First-principles data

* a-InGaZnO (In:Ga:Zn = 3:1:2), O atom (bonded to 2 In and 2 Zn; 3.59 Å from the defect) at an O vacancy (charge +2; the missing O was bonded to 2 In and 2 Zn; nearest metals Zn at 2.1 Å, In at 2.4 Å, In at 2.5 Å, Zn at 2.5 Å and In at 3.2 Å): LAK on r2SCAN geometries (remark: such values missed their lab check; a learned potential made the glass) ¹⁷O quadrupolar coupling constant C_Q 3.19 MHz
* a-InGaZnO (In:Ga:Zn = 3:2:1), O atom (bonded to 2 In and 2 Ga; 3.96 Å from the defect) at an O vacancy (charge 0; the missing O was bonded to 3 In and 1 Ga; nearest metals Ga at 1.4 Å, In at 1.8 Å, In at 2.3 Å, In at 2.9 Å and Ga at 3.7 Å): HSE06 on r2SCAN geometries (remark: such values missed their lab check; a learned potential made the glass; the structure isn't a minimum in HSE06) ¹⁷O quadrupolar coupling constant C_Q 3.11 MHz
* a-InGaZnO (In:Ga:Zn = 1:1:4), O atom (bonded to 1 In and 3 Zn; 3.34 Å from the defect) at an O vacancy holding one H (charge -1; as H on metal; the missing O was bonded to 1 Ga and 2 Zn; nearest metals Zn at 1.6 Å, Zn at 1.7 Å, Zn at 2.1 Å, Zn at 2.2 Å and Zn at 3.3 Å): r²SCAN (remark: such values missed their lab check; a learned potential made the glass; it may ionize in a larger cell; metals trap two of the electrons, and in HSE06 such forms are almost never as stable as charge +1; includes a lasting rearrangement of the glass) ¹⁷O quadrupolar coupling constant C_Q 2.43 MHz, electric field gradient asymmetry parameter 0.29
* amorphous In-Ga-Zn oxide (In:Ga:Zn = 1:3:6), O atom (bonded to 4 Zn; 3.71 Å from the defect) at an O vacancy holding one H (charge +1; as H on metal; the missing O was bonded to 2 Ga and 2 Zn; nearest metals Ga at 1.9 Å, Zn at 2.1 Å, Zn at 2.5 Å, Ga at 3.0 Å and Zn at 3.1 Å): HSE06 on r2SCAN geometries (remark: such values missed their lab check; a learned potential made the glass) ¹⁷O quadrupolar coupling constant C_Q 2.40 MHz
* a-InGaZnO (In:Ga:Zn = 1:2:1), O atom (neighbours Ga at 1.89 Å (which has 4 O), Zn at 2.06 Å (4 O), In at 2.11 Å (5 O), In at 2.54 Å (6 O); 3.25 Å from the defect) at interstitial H (charge -1; as H on metal; nearest metals Zn at 1.5 Å, Ga at 2.1 Å, In at 3.3 Å, Zn at 3.4 Å and Ga at 3.5 Å): LAK on r2SCAN geometries (remark: such values missed their lab check; a learned potential made the glass; usually not the lowest form at this charge; includes a lasting rearrangement of the glass) ¹⁷O quadrupolar coupling constant C_Q 3.05 MHz, electric field gradient asymmetry parameter 0.56
* InGaZnO4 in the amorphous phase, O atom (bonded to 3 In at 2.08 to 2.13 Å), quenched, defect-free, sample ID 6: HSE06 on r2SCAN geometries (remark: such values missed their lab check; a learned potential made the glass) ¹⁷O quadrupolar coupling constant C_Q 5.47 MHz
* amorphous In-Zn-O with In:Zn = 1:3, O atom (bonded to 1 In and 3 Zn at 1.98 to 2.14 Å), quenched, defect-free, sample ID 4: HSE06 on r2SCAN geometries (remark: such values missed their lab check; a learned potential made the glass) ¹⁷O quadrupolar coupling constant C_Q -2.62 MHz
* a-InGaZnO (In:Ga:Zn = 10:1:1), O atom (of a hydroxyl; neighbours In at 2.24 Å (which has 6 O), In at 2.28 Å (6 O), In at 2.36 Å (6 O); H at 0.974 Å; 0.97 Å from the defect) at interstitial H (charge +1; as a hydroxyl; nearest metals In at 2.5 Å, In at 2.6 Å, In at 2.7 Å, In at 2.9 Å and In at 3.1 Å): LAK on r2SCAN geometries (remark: such values missed their lab check; a learned potential made the glass; includes a lasting rearrangement of the glass) ¹⁷O quadrupolar coupling constant C_Q -6.21 MHz, electric field gradient asymmetry parameter 0.49
* a-InGaZnO (In:Ga:Zn = 1:3:2), O atom (bonded to 2 Ga and 1 Zn; 3.28 Å from the defect) at an O vacancy (charge 0; the missing O was bonded to 1 In, 1 Ga and 1 Zn; nearest metals Zn at 1.7 Å, In at 2.0 Å, Ga at 2.6 Å, Zn at 3.2 Å and Ga at 3.6 Å): r²SCAN (remark: such values missed their lab check; a learned potential made the glass) ¹⁷O quadrupolar coupling constant C_Q 5.59 MHz, electric field gradient asymmetry parameter 0.27
* a-InGaZnO (In:Ga:Zn = 1:4:1), O atom (bonded to 1 In and 2 Ga; 3.85 Å from the defect) at an O vacancy holding one H (charge -1; as H on metal; the missing O was bonded to 1 In and 2 Ga; nearest metals Ga at 1.5 Å, In at 1.6 Å, Ga at 2.3 Å, Ga at 3.3 Å and Zn at 3.6 Å): LAK on r2SCAN geometries (remark: such values missed their lab check; a learned potential made the glass; metals trap two of the electrons, and in HSE06 such forms are almost never as stable as charge +1) ¹⁷O quadrupolar coupling constant C_Q 6.59 MHz
* amorphous In-Ga-O with In:Ga = 1:1, O atom (bonded to 3 In and 1 Ga; 3.48 Å from the defect) at interstitial H (charge -1; as a hydroxyl; nearest metals Ga at 2.6 Å, In at 2.6 Å, In at 2.6 Å, In at 2.7 Å and In at 3.2 Å): LAK on r2SCAN geometries (remark: such values missed their lab check; a learned potential made the glass; it may ionize in a larger cell; metals trap two of the electrons, and in HSE06 such forms are almost never as stable as charge +1) ¹⁷O quadrupolar coupling constant C_Q 2.77 MHz
* amorphous In-Ga-Zn oxide (In:Ga:Zn = 1:1:2), O atom (bonded to 1 In, 1 Ga and 1 Zn at 1.86 to 2.13 Å), defect-free, quenched sample 5: r2SCAN with semicore states (remark: such values missed their lab check; a learned potential made the glass) ¹⁷O quadrupolar coupling constant C_Q 4.50 MHz